| compound | space group | theory | mass density [g/cm3] | energy relative to competing phases [meV atom⁻¹] | cohesive energy (E_coh) [eV atom⁻¹] | total density of states (TDOS) at EF [per eV per atom] |
|---|---|---|---|---|---|---|
| LiSn2As2 | R-3m | DFT (r2SCAN) | 5.51 | 7 | 3.06 | 0.32 |